Computed values

F7 Fr2 Hg2 Rb1 (I4/mmm, no. 139) by r²SCAN => electric field gradient V<sub>zz</sub> at Fr -5.36 ×10²¹ V/m², asymmetry parameter η of the Fr EFG tensor 0.00, electric field gradient V<sub>zz</sub> at Rb 0.70 ×10²¹ V/m², asymmetry parameter η of the Rb EFG tensor 0.00, magnitude of the Rb quadrupole coupling constant 2.26 MHz, highest-frequency Rb NQR line 1.13 MHz
Fe2 O7 P1 V1 (Cm, no. 8) by HSE06 => calculated band gap 1.66 eV
B12 Ba1 Sc1 (Fm-3m, no. 225) by r²SCAN => real part of the dielectric function at 633 nm 10, ε″(633 nm) 6.3
Cd2 Tb1 (P6/mmm, no. 191) by r²SCAN => real part of the dielectric function at 633 nm -7.0, ε″(633 nm) 12
MgCd2ZnTe4 (I-4) by r2SCAN+rVV10 => magnitude of the Zn quadrupole coupling constant 0.309 MHz, highest-frequency Zn NQR line 0.093 MHz, electric field gradient V<sub>zz</sub> at Te -10.7 ×10²¹ V/m², asymmetry parameter η of the Te EFG tensor 0.27
Au1 Ba6 Rh1 Sr2 (Fm-3m, no. 225) by r²SCAN => λ at the reflectance dip 460 nm, R at the reflectance dip 43 %
Ba2 O8 Sn3 (C2/m, no. 12) by r2SCAN shifted to the HSE06 gap => long-wavelength index of refraction 1.84, high-frequency dielectric constant 3.40, real refractive index (589 nm) 1.87, birefringence in the long-wavelength limit 0.030, birefringence at 589 nm 0.032, Abbe coefficient 38
Sc2 Si1 Te1 (R-3m, no. 166) by r²SCAN => bulk modulus K 72 GPa
Si1 Te3 Ti1 (R-3, no. 148) by r2SCAN+rVV10 => nearest-neighbour Si–Si distance 2.28 Å, nearest-neighbour bond length d(Si–Te) 2.51 Å, nearest-neighbour bond length d(Ti–Te) 2.86 Å
Ba1 Hg1 (Pm-3m, no. 221) by r²SCAN => elastic stiffness constant C<sub>11</sub> 44.2 GPa, elastic stiffness constant C<sub>12</sub> 18.2 GPa, elastic stiffness constant C<sub>44</sub> 16.0 GPa
Y2PtAg3 (Pmm2) by r²SCAN => Fermi-level density of states g(E<sub>F</sub>) in the presence of SOC 0.63 per eV per atom
Cl4 Np1 Rb1 (C2/c, no. 15) by r2SCAN+rVV10 shifted to the HSE06 gap => long-wavelength index of refraction 1.92, high-frequency dielectric constant 3.69, birefringence in the long-wavelength limit 0.498, birefringence at 589 nm 1.178, direct absorption edge (α = 1 μm⁻¹) 1.53 eV, calculated absorption onset relative to the band gap 0.00 eV